Computed values

Q: What does PBEsol+DMFT give for orthorhombic Al$_7$Co$_5$ in Amm2?
A: The largest lasting moment of a d shell in the paramagnet is 0.345 μB, the largest instantaneous moment of a d shell is 1.391 μB and the mass enhancement of the quasiparticles is 1.462.

Q: What does PBEsol+DMFT give for triclinic F$_6$FeGe$_2$ in P$\bar{1}$ (-2% equibiaxial strain in (001))?
A: The largest lasting moment of a d shell in the paramagnet is 3.914 μB and the largest instantaneous moment of a d shell is 3.925 μB.

Task: estimate the PBEsol+DMFT result for cubic FeIr$_3$ in Pm$\bar{3}$m.
Answer: largest lasting moment of a d shell in the paramagnet 0.820 μB, largest instantaneous moment of a d shell 2.045 μB and mass enhancement of the quasiparticles 1.407

Task: estimate the PBEsol+DMFT result for tetragonal CaCoGe$_2$Ni in I$\bar{4}$m2 (-1% equibiaxial strain in (001)).
Answer: largest lasting moment of a d shell in the paramagnet 0.332 μB, largest instantaneous moment of a d shell 1.416 μB and mass enhancement of the quasiparticles 1.415

Task: estimate the PBEsol+DMFT result for trigonal CoMoTi in P3m1 (lattice parameters set to WMoCo values).
Answer: largest lasting moment of a d shell in the paramagnet 0.489 μB, largest instantaneous moment of a d shell 1.773 μB and mass enhancement of the quasiparticles 1.519

Q: What does PBEsol+DMFT give for rhombohedral Mn$_3$N$_2$Y$_3$Zn$_2$ in R$\bar{3}$m?
A: The largest lasting moment of a d shell in the paramagnet is 3.576 μB and the largest instantaneous moment of a d shell is 3.729 μB.

Task: estimate the PBEsol+DMFT result for NbPtIn in P-62m.
Answer: largest lasting moment of a d shell in the paramagnet 0.198 μB, largest instantaneous moment of a d shell 1.766 μB and mass enhancement of the quasiparticles 1.120

Q: What does PBEsol+DMFT give for tetragonal Mn$_6$N$_2$SnZn in P4/mmm (under uniaxial strain of +3% in the [100] direction, other dimensions fixed)?
A: The largest lasting moment of a d shell in the paramagnet is 3.285 μB and the largest instantaneous moment of a d shell is 3.500 μB.

Q: What does PBEsol+DMFT give for orthorhombic Hf$_2$N$_4$VZr in Pmmm (at 3 gigapascals)?
A: The largest lasting moment of a d shell in the paramagnet is 2.142 μB and the largest instantaneous moment of a d shell is 2.528 μB.

Q: What does PBEsol+DMFT give for trigonal Mo$_2$Se$_{10}$Sn$_2$V in P$\bar{3}$m1?
A: The largest lasting moment of a d shell in the paramagnet is 1.273 μB, the largest instantaneous moment of a d shell is 2.119 μB and the mass enhancement of the quasiparticles is 1.952.

Task: estimate the PBEsol+DMFT result for orthorhombic Co$_3$Fe$_4$Pt$_2$ in Imm2.
Answer: largest lasting moment of a d shell in the paramagnet 2.175 μB and largest instantaneous moment of a d shell 2.583 μB

Task: estimate the PBEsol+DMFT result for tetragonal Cl$_2$F$_2$KRu in P4/mmm.
Answer: largest lasting moment of a d shell in the paramagnet 0.993 μB and largest instantaneous moment of a d shell 1.341 μB